When the (001) CsAuSe3 surface in C2/c, #15 (3.5 Å thick) is calculated with HSE06 hybrid DFT, the ionization potential is 5.3 eV.

When an isolated sheet of 2H-cadmium iodide (N = 4 layers) is calculated with DFT-LDA, the ionization potential is 6.3 eV.